First-principles data

crystal	space group	method	formation enthalpy [eV/atom]
GdCr4Al8	I4/mmm	r2SCAN	-0.30
MnGaBrCl4	C2/m	r2SCAN+U+rVV10	-1.32
CdCr4Se8	F-43m	r2SCAN	-0.73
Sr2CaSn2	P4/mbm	r2SCAN	-0.72
KHgCdF6	P312	r2SCAN	-2.02
Ti2Rh5Sn	Pbam	r2SCAN	-0.79
K2Ce2PuS6	C2/m	r2SCAN+rVV10	-2.04
Mg5HfIr6	Cmmm	r2SCAN	-0.54
FeNi2Ir	I-4m2	r2SCAN	-0.08
AgPd(BF4)F2	P1	r2SCAN	-2.04
BaLuCuS3	Cmcm	r2SCAN	-1.96
Zn2Ge	Fm-3m	r2SCAN	0.08
C8H4O4Zn	P21/c	r2SCAN+rVV10	-0.52
ordered In0.5Al0.5Sb	I-42d	r2SCAN+rVV10	-0.22
Y3AsTe2	Immm	r2SCAN+rVV10	-1.69
RbTlMnSe2	C2/m	r2SCAN+rVV10	-0.95
Mn2FeAl3	P4/mmm	r2SCAN	-0.28
NiAl2S4	R-3m	r2SCAN+rVV10	-1.03
RbAc5Se8	I-4	r2SCAN+rVV10	-2.32
Ag2AuF3	C2/m	r2SCAN	-1.00
AgIn4Ga	I4/mcm	r2SCAN	0.03
RaMnF6	R-3m	r2SCAN+U	-3.27
Cs2LaPuO6	Fm-3m	r2SCAN	-2.66
TiNbRh2	P4/mmm	r2SCAN	-0.67
Ti2MoSn	P4/mmm	r2SCAN	-0.34
Li3Pu2HfSe6	C2/m	r2SCAN	-1.66
ThTiAsO	P4/nmm	r2SCAN	-2.31
CaCuO2	P21/m	r2SCAN+U	-1.98
Pd12Ga3Sn	P4/mmm	r2SCAN	-0.45
RbAgFeCl5	C2/c	r2SCAN+U+rVV10	-1.25
FeRuSb6	C2/m	r2SCAN+rVV10	-0.07
BaWF6	C2/m	r2SCAN+U	-3.34